Simulation summary

- tetragonal TiHf2N3 in I4/mmm, no. 139: r2SCAN number of electrons in occupied 5d states per Hf atom 2.3, occupied Hf 5d band center relative to the Fermi level -5.04 eV, number of electrons in occupied 3d states per Ti atom 2.6, occupied Ti 3d band center relative to the Fermi level -3.21 eV, number of electrons in occupied 2p states per N atom 4.2, occupied N 2p band center relative to the Fermi level -5.70 eV
- tetragonal In2Mg6Ba in P4/mmm, no. 123: r2SCAN number of electrons in occupied 5p states per Ba atom 6.0, occupied Ba 5p band center relative to the Fermi level -13.83 eV, number of electrons in occupied 5s states per In atom 1.5, occupied In 5s band center relative to the Fermi level -5.53 eV, number of electrons in occupied 5p states per In atom 3.4, occupied In 5p band center relative to the Fermi level -1.80 eV
- monoclinic C14H18Br2N2O2 in P21/c, no. 14: r2SCAN+rVV10 number of electrons in occupied 2p states per C atom 2.7, barycentre of the filled part of the C 2p band referenced to the valence band edge E_v -5.06 eV, number of electrons in occupied 1s states per H atom 0.6, barycentre of the filled part of the H 1s band referenced to the valence band edge E_v -5.35 eV, number of electrons in occupied 2p states per O atom 4.6, barycentre of the filled part of the O 2p band referenced to the valence band edge E_v -3.58 eV
- triclinic Sc2Te5O13 in P-1, no. 2: r2SCAN+rVV10 number of electrons in occupied 2p states per O atom 5.0, barycentre of the filled part of the O 2p band referenced to the valence band edge E_v -2.84 eV